low-density amorphous InGaZnO₄ (5.24 g/cm³), Zn atom (bonded to 5 O; 2.59 Å from the defect) at interstitial H (charge -1; as a hydroxyl; nearest metals Zn at 2.3 Å, Zn at 2.6 Å, In at 2.9 Å, In at 3.0 Å and In at 3.3 Å); HSE06 on r2SCAN geometries (remark: such values missed their lab check; a learned potential made the glass; metals trap two of the electrons, and in HSE06 such forms are almost never as stable as charge +1); C_Q(⁶⁷Zn): -15.0 MHz